Q: What does r2SCAN ΔSCF give for an In atom (neighbours O at 2.08, 2.11, 2.13, 2.13, 2.38 and 2.41 Å; nearest metal Ga at 3.05 Å) in In-Ga-Zn oxide (amorphous, 2:3:1 metal atomic ratio) (defect-free, quenched sample 5) (remark: not checked against measurements; a learned potential made the glass)?
A: The In 3d core-level shift (CLS) from the mean In binding energy in the pristine film is 0.05 eV.

Q: What does rev-vdW-DF2 give for the band of the O-H stretch of OH bonded to Hf and two Zr (one mode per cell) at the reacting site before the step O-H* + O-HfCl3* → (O)2HfCl2* + HCl (earlier: HfCl4 binds at O-H and loses Cl as HCl) on hydroxylated m-ZrO2(-111) surface at a bridging OH coverage of 4.5 nm⁻² (1.3 nm² cell) (remark: not checked against measurements)?
A: The infrared band strength per cell for out-of-plane polarisation is 8.4 km/mol.

Task: estimate the r2SCAN result for a Zn atom (bonded to 4 O; 3.34 Å from the defect) at an O vacancy (charge +2; the missing O was bonded to 1 Ga and 2 Zn; nearest metals Zn at 2.3 Å, Zn at 2.4 Å, Zn at 2.9 Å, Ga at 3.0 Å and Ga at 3.1 Å) in amorphous In-Ga-Zn oxide (In:Ga:Zn = 1:3:6) (remark: not checked against measurements; a learned potential made the glass; includes a lasting rearrangement of the glass; without the cell's charged background, about 0.2 eV higher per unit of positive charge; with the core hole its sign may differ).
Answer: initial-state contribution to the Zn 1s binding energy shift from the average over Zn atoms in the defect-free film -0.39 eV and change in the atom's initial-state Zn 1s binding energy on introducing the defect -0.27 eV

Task: estimate the HSE06 result for a Sr substitutional on Ga (SrGa) in zinc blende gallium antimonide (with the pure elements as reservoirs) (remark: an unsure finite-size correction; not converged with the cell's size; not checked against measurements).
Answer: defect formation energy at the valence band maximum (q = +1) 1.19 eV

Q: What does PBEsol ΔSCF on r2SCAN+rVV10 geometries give for an Al atom (in C2H6Al; bonded to 2 C, and to Al of the surface) of the adsorbed product of the step AlMe3 → AlMe2* + Me* on bare Al(111) slab (coverage 0.91 per nm²) (remark: its lab check passed, but had no case like this; the product may have lower forms)?
A: The Al 2p3/2 core-level binding energy relative to E_F (calibrated against one experimental peak) is 72.56 eV and the aluminum 2p3/2 core-electron binding energy shift (ΔCEBE) from the same level in the substrate is -0.08 eV.

Task: estimate the r2SCAN with a full core hole result for an O atom (of a hydroxyl; neighbours Ga at 1.84 Å (which has 4 O), Ga at 1.89 Å (5 O); H at 1.027 Å; 1.03 Å from the defect) at interstitial H (charge +1; as a hydroxyl; nearest metals Ga at 2.3 Å, Ga at 2.5 Å, In at 2.8 Å, Ga at 2.8 Å and In at 3.3 Å) in non-crystalline In-Ga oxide of metal composition In:Ga = 1:5 (1 eV broadening, energy scale calibrated to ZnO's measured peak) (remark: not checked against measurements; a learned potential made the glass; includes a lasting rearrangement of the glass).
Answer: σ_peak (O K-edge absorption, 1st of 2 peaks) 0.74 Mb and O K-edge XAS peak cross-section (peak 2 of 2) 1.39 Mb

Task: estimate the harmonic transition-state theory on rev-vdW-DF2 result for the reaction SiHCl3* → SiCl3* + H* on Si-terminated CoSi2(111) precovered with 1.3 iPr-amd per nm² (1.49 nm² cell, iPr-amd: N,N'-diisopropylacetamidinate) (remark: this method missed its lab check on clean surfaces' barriers; may be too fast, as any rise to the separated fragments isn't counted).
Answer: log₁₀ of the forward rate constant k_f (s⁻¹) at 200 °C 5.2, log₁₀ of the forward rate constant k_f (s⁻¹) at 300 °C 6.5, log₁₀ of the forward rate constant k_f (s⁻¹) at 400 °C 7.5 and base-10 logarithm of the reaction probability per incident gas molecule at 300 °C, if not blocked by the layer -6.3

Q: What does HISS give for a Zn substitutional on Si (ZnSi) in 3C-silicon carbide (net spin 3 μB at charge +1 and 2 μB at charge 0) (remark: the carrier changes its orbital on the way; such barriers missed their lab check, and real ones can be far lower)?
A: The Marcus-theory energy barrier to electron capture, initial charge +1 is 2.00 eV and the E_b (Marcus), hole capture, q = 0 is 0.01 eV.

Q: What does harmonic transition-state theory on rev-vdW-DF2 give for Hf(NH3)I2* dissociation into HfI2* and NH3* on the Hf/N-terminated HfN(100) surface (remark: this method missed its lab check on barriers)?
A: The log₁₀ of the forward rate constant k_f (s⁻¹) at 200 °C is 6.6, the log₁₀ of the forward rate constant k_f (s⁻¹) at 300 °C is 7.7, the log₁₀ of the forward rate constant k_f (s⁻¹) at 400 °C is 8.5 and the common logarithm of the rate constant of the back reaction in s⁻¹ per site, at 300 °C and unit coverages is 6.0.

Q: What does r2SCAN+rVV10 give for scandium- and hydrogen-doped tetragonal Hf0.5Zr0.5O2 (space group P42/nmc) with Sc on 3.12% of the cation sites and H on 1.56% of the anion sites (stress-free, one quasi-random Zr16Hf15ScO63H cell)?
A: The cell volume normalized per cation site is 33.20 Å^3.

Task: estimate the HSE06 result for an interface-adjacent O interstitial in the Al2SiO5/GaN(0001) heterostructure (1.3 Å into the GaN from interface 2, the N face, (000-1), of GaN against Al2SiO5, bonded to 4 Ga at charge +2, bonded to 3 Ga at charge -2) (remark: one site in one model; a metastable level; includes a wider rearrangement of the stack; this method missed its lab check; includes rebonding).
Answer: optical (vertical) defect level for charge -1 → -2, referenced to the valence band edge of GaN 3.97 eV, reorganization energy in the final charge state, q = -1 → -2 1.57 eV, optical (vertical) defect level for charge -2 → -1, referenced to the valence band edge of GaN 0.98 eV, reorganization energy in the final charge state, q = -2 → -1 1.42 eV and ΔQ (-1/-2) 3.1 amu^½ Å

Q: What does r2SCAN + T-matrix and Boltzmann transport give for a Ce substitutional on Al (CeAl) in w-aluminum nitride (neutral, 1 unpaired electron, 1e20 defects/cm³) (remark: this method missed its lab check; leaves out scattering by the defect's spin or reorientation)?
A: The lattice thermal conductivity perpendicular to the c axis at room temperature is 109 W/m·K and the phonon thermal conductivity parallel to the c-axis at room temperature is 111 W/m·K.

Task: estimate the rev-vdW-DF2 with spin-orbit coupling result for AbC BaC-stacked PtSSe on ZrS2, with PtSSe ordered Se-Pt-S from the bottom (sites lettered from the bottom, anions in capitals, strained to a common lattice) (remark: not checked against measurements; rough, as the gap is nearly or fully closed).
Answer: E_VBM − E_vac (top-side vacuum, k at 0.41 of Γ→K) -6.436 eV, layer-projected weight of the valence band maximum (VBM) on layer 1 from the bottom 1 %, layer-projected weight of the valence band maximum (VBM) on layer 2 from the bottom 99 %, conduction band minimum at M relative to the top vacuum level -6.294 eV, layer-resolved CBM weight (layer 1, numbered bottom to top) 99 % and layer-resolved CBM weight (layer 2, numbered bottom to top) 1 %

Q: What does harmonic transition-state theory on rev-vdW-DF2 give for the reaction Ir(EtCp)(CO)2* + O* → Ir(EtCp)(CO)* + CO2* on Ir(111) (remark: this method missed its lab check on barriers; an adsorbate's ring lies on the surface, and has nearly left its metal; only an estimate, as no saddle converged)?
A: The log10 of the forward rate constant in s⁻¹ at 200 °C, per site at unit coverages is 6.6, the log10 of the forward rate constant in s⁻¹ at 300 °C, per site at unit coverages is 7.9 and the log10 of the forward rate constant in s⁻¹ at 400 °C, per site at unit coverages is 8.9.

Task: estimate the RPBE result for titanium replacing ruthenium at a Σ9 (221)/[1-10] symmetrical tilt grain boundary in RuAl with the CsCl structure (1.25 solute atoms per nm²) (remark: not checked against measurements).
Answer: lowest segregation energy relative to the same kind of site in bulk RuAl (negative if bound) -0.89 eV

Task: estimate the PBEsol ΔSCF on r2SCAN+rVV10 geometries result for an O atom (bonded to C; O-C 1.17 Å; one of 6 alike) of intact adsorbed Co2(CO)8 on bare Cu(111) (coverage 1.14 per nm²) (remark: its lab check passed, but had no case like this; at best metastable, as a reacted form is lower).
Answer: O 1s core-level binding energy relative to E_F (calibrated against one experimental peak) 531.64 eV

Task: estimate the r2SCAN+rVV10 result for the band of the rock of CH3 bonded to Si (mixed with the antisymmetric Si-C stretch of CH3 bonded to Si; motion of the slab's own bonds; the 3rd highest in wavenumber of 3 such; 2 modes per cell) at the reacting site before the step O-SiMe3* + SiH2(NEt2)2 → O-SiH2(NEt2)* + SiMe3(NEt2) (earlier: SiMe3(NMe2) binds at O-H and loses NMe2 as HNMe2) on Q³ α-cristobalite SiO2(101) surface (4.9 SiOH nm⁻²) (1.6 nm² cell) (remark: such values missed their lab check in r2SCAN+rVV10; less sure, as it couples to atoms that were held).
Answer: lowest harmonic normal-mode frequency within the band 665 cm^-1 and max. harmonic freq. in the band 694 cm^-1

Q: What does HSE06 on r2SCAN geometries give for a Zn atom (bonded to 4 O; 3.62 Å from the defect) at interstitial H (charge -1; as a hydroxyl; nearest metals Zn at 2.5 Å, Zn at 2.5 Å, Zn at 2.7 Å, Ga at 2.8 Å and In at 3.1 Å) in amorphous In-Ga-Zn oxide (In:Ga:Zn = 1:1:2) (remark: such values missed their lab check; a learned potential made the glass; it may ionize in a larger cell; metals trap two of the electrons, and in HSE06 such forms are almost never as stable as charge +1; includes a lasting rearrangement of the glass)?
A: The C_Q(⁶⁷Zn) is 20.0 MHz.

Task: estimate the HSE06 result for a missing oxygen atom near the interface of o-HfO2(100) on a-SiO2 (4.6 Å into the amorphous SiO2 from interface 2, at a site bonded to 2 Si) (remark: one site in one model; a metastable level; this method missed its lab check).
Answer: ε(+1/0) above the valence band of orthorhombic-phase HfO2 0.74 eV, (+1/0) transition level below the conduction band minimum of orthorhombic HfO2 5.29 eV, +1/0 CTL referenced to the VBM of amorphous SiO2 1.24 eV and (+1/0) charge transition level below the CBM of amorphous SiO2 6.24 eV

Q: What does PBEsol give for randomly placed Ar atoms on Al sites in NiAl (Pm-3m) (2.8 per 100 lattice sites, or 6% of the Al sites) (remark: many defects may have changed form on relaxing)?
A: The ρ is 5.95 g/cc and the volume change relative to the perfect crystal with the same number of lattice sites (uncertainty at least 0.5 percentage points) is 3.3 %.

Task: estimate the HSE06 (relaxed in HSE06) result for a single added water, H₂O or 2OH, in amorphous In–Zn–O (In:Zn = 2:1 at.) (mean over sites beside voids, Fermi level at the conduction band minimum, against water vapour) (remark: a learned potential made the glass; not checked against measurements, and a related check on crystals missed; without dispersion).
Answer: formation energy, charge 0, as two hydroxyls -1.13 eV and formation energy, charge 0, as a whole molecule -0.50 eV

Q: What does r2SCAN give for an interstitial Ag impurity in hydrogenated silicon carbonitride dielectric (amorphous SiCN:H, [H] = 39 at.%) (charge 0, mean over cells' lowest sites) (remark: this method missed its lab check; the glass is a bond-switching model)?
A: The NN distance around Ag is 2.31 Å.

Task: estimate the rev-vdW-DF2//r2SCAN+rVV10 result for the ligand transfer F* + Htfac → tfac* + HF (tfac = trifluoroacetylacetonate), which hands tfac to a top Hf atom (originally bonded to 5 F and 3 O) on fluorine-terminated m-HfO2(-111) with a F surface density of 18.3 nm⁻² (1.31 nm² cell) (remark: not checked against measurements; includes a rearrangement after desorption; the starting site has a lower form; the surface is metastable, as it has a lower form).
Answer: product desorption energy -0.84 eV

Q: What does r2SCAN give for an O atom (bonded to 3 In and 1 Zn; 2.70 Å from the defect) at an O vacancy holding one H (charge -1; as H on metal; the missing O was bonded to 2 Ga and 1 Zn; nearest metals Ga at 1.5 Å, Ga at 1.5 Å, Zn at 2.0 Å, Zn at 3.8 Å and In at 3.8 Å) in InGaZnO4 with an amorphous structure (remark: not checked against measurements; a learned potential made the glass; metals trap two of the electrons, and in HSE06 such forms are almost never as stable as charge +1; without the cell's charged background, about 0.2 eV higher per unit of positive charge; with the core hole its sign may differ)?
A: The initial-state contribution to the O 1s binding energy shift from the average over O atoms in the defect-free film is -0.07 eV and the change in the atom's initial-state O 1s binding energy on introducing the defect is -0.36 eV.